According to transition-state theory on optB88-vdW//r2SCAN+rVV10, trichloro(cyclopentadienyl)hafnium adsorbed on a full inhibitor layer of butanethiol (bound by BuSH + OH* → C4H9S* + H2O; 3.3 per nm²) on a-HfO2 with an OH site density of 6.7 sites/nm² (at a gas pressure of 10 Pa, in a 1.19 nm² simulation cell) (remark: not checked against measurements; one patch of a glass that a learned potential made; with estimated vibrations) has a log10 of the equilibrium fractional coverage of the molecular (non-dissociated) precursor state at 250 °C, ignoring its reactions of -0.7.